DFT results

We ran r2SCAN molecular dynamics on the recoil ejection of S from the surface of initially bare Mo(100), then modified (added S: 10.1 per nm²) (kick along the outward normal to the S atom, which has 4 S-Mo bonds to the surface and is outermost, 0.79 nm² cell at 0 K, one trajectory after a recoil of 5.7 eV) and found that its local magnetic moment in the atomic spheres of the S at 9.22 fs is 0.00 μ_B, its local magnetic moment in the atomic spheres of the S at 20.33 fs is 0.00 μ_B, its local magnetic moment in the atomic spheres of the S at 35.26 fs is 0.00 μ_B, its local magnetic moment in the atomic spheres of the S at 52.57 fs is 0.79 μ_B, its local magnetic moment in the atomic spheres of the S at 77.73 fs is 0.93 μ_B and its local magnetic moment in the atomic spheres of the S at 111.7 fs is 0.97 μ_B.